Computed values

PET-OMat-S (machine-learned potential) predicts that LuLi2GaS4 (I-4) has a lowest ω$_{opt}$(Γ) (< 0 if imaginary) of 87.34 cm^-1. r²SCAN predicts that Li$_2$GaAlSe$_4$ (No. 121) has a lowest ω$_{opt}$(Γ) (< 0 if imaginary) of 85.77 cm^-1. HSE gives GaAs (sheared by +6.75% between the [001] and [110] axes) a lowest ω$_{opt}$(Γ) (< 0 if imaginary) of 256.6 cm^-1. GGA-PBEsol gives Mg$_2$SnZnO$_4$ (No. 25) a lowest ω$_{opt}$(Γ) (< 0 if imaginary) of 92.44 cm^-1, an average high-frequency dielectric constant of 6.049 and a n$_{avg}$ (long-wavelength limit, mean over directions) of 2.459.